cubic MgZn3Se4 (space group P-43m, cubic), point defect Zn_Mg, under the most favorable growth conditions for the defect / r²SCAN with HSE06 band edges / ΔEf(q = +2) with the Fermi energy at the VBM: 0.70 eV / ΔEf(q = 0) with the Fermi energy at the VBM: -0.07 eV
BaMo0.75Zr0.25O3 (space group P4/mmm, tetragonal), random mixed crystal / r²SCAN+U / formation energy from the elements: -2.9 eV/atom